at 0 K, r²SCAN gives K₂S₃ (dipotassium trisulfide) [Cmc2₁] a largest linear electro-optic coefficient at constant strain of 13.61 pm/V, a clamped Pockels figure of merit n³r maximised over direction of 107.1 pm/V and a maximum clamped n³r/ε (ε along the applied field) of 14.71 pm/V. at 0 K, the Pockels tensor gives Ti₂CaSrO₆ [Cmcm] a largest linear electro-optic coefficient at constant strain of 0.00 pm/V, a maximum clamped n³r/ε (ε along the applied field) of 0.00 pm/V and a clamped Pockels figure of merit n³r maximised over direction of 0.0 pm/V. at 0 K, the Pockels tensor predicts that Ba2ZrSi2O8 [Immm] has a largest linear electro-optic coefficient at constant strain of 0.00 pm/V, a maximum clamped n³r/ε (ε along the applied field) of 0.00 pm/V and a clamped Pockels figure of merit n³r maximised over direction of 0.0 pm/V. at 0 K, r²SCAN predicts that RbIrPbH6 [P63mc] has a largest linear electro-optic coefficient at constant strain of 6.01 pm/V, a maximum clamped n³r/ε (ε along the applied field) of 5.10 pm/V and a clamped Pockels figure of merit n³r maximised over direction of 52.7 pm/V. at 0 K, r²SCAN+rVV10 gives Sr₂SiSe₄ [P2₁] a largest linear electro-optic coefficient at constant strain of 3.72 pm/V, a clamped Pockels figure of merit n³r maximised over direction of 42.2 pm/V and a maximum clamped n³r/ε (ε along the applied field) of 2.89 pm/V. at 0 K, the Pockels tensor predicts that TaLiOF₄ [P4/n] has a largest linear electro-optic coefficient at constant strain of 0.00 pm/V, a maximum clamped n³r/ε (ε along the applied field) of 0.00 pm/V and a clamped Pockels figure of merit n³r maximised over direction of 0.0 pm/V. at 0 K, r²SCAN+rVV10 predicts that CaBiO2I [I4mm] has a largest linear electro-optic coefficient at constant strain of 8.24 pm/V, a largest product of refractive index cubed and clamped Pockels coefficient of 91.5 pm/V and a clamped (n³r/ε)_max with ε along the field of 5.56 pm/V. at 0 K, r²SCAN gives Cs2IBrF2 [I4mm] a largest linear electro-optic coefficient at constant strain of 17.20 pm/V, a largest product of refractive index cubed and clamped Pockels coefficient of 112.8 pm/V and a clamped (n³r/ε)_max with ε along the field of 9.23 pm/V. at 0 K, r²SCAN predicts that CsAuI₄O₁₂ [C2] has a largest linear electro-optic coefficient at constant strain of 8.85 pm/V, a clamped (n³r/ε)_max with ε along the field of 8.14 pm/V and a largest product of refractive index cubed and clamped Pockels coefficient of 63.2 pm/V. at 0 K, r²SCAN predicts that RbSeO₂F [Cmc2₁] has a largest linear electro-optic coefficient at constant strain of 12.58 pm/V, a largest product of refractive index cubed and clamped Pockels coefficient of 57.0 pm/V and a clamped (n³r/ε)_max with ε along the field of 5.66 pm/V. at 0 K, r²SCAN gives BaTaO₂N (BTON) [P3₁] a largest linear electro-optic coefficient at constant strain of 80.72 pm/V, a clamped (n³r/ε)_max with ε along the field of 8.78 pm/V and a largest product of refractive index cubed and clamped Pockels coefficient of 1383.5 pm/V. at 0 K, r²SCAN gives NbBaKO₄ [Cmc2₁] a largest linear electro-optic coefficient at constant strain of 28.81 pm/V, a clamped Pockels figure of merit n³r maximised over direction of 241.2 pm/V and a maximum clamped n³r/ε (ε along the applied field) of 6.77 pm/V.